First-principles data

discandium carbide (Sc₂C) (P3̄m1), biaxially strained by -1% in the (0001) plane; r²SCAN; out-of-plane strain normal to (0001) 0.186 %
N2 Se1 Zr2 (P6₃/mmc), biaxially strained by +1% in the (0001) plane; HSE06; out-of-plane strain normal to (0001) -0.706 %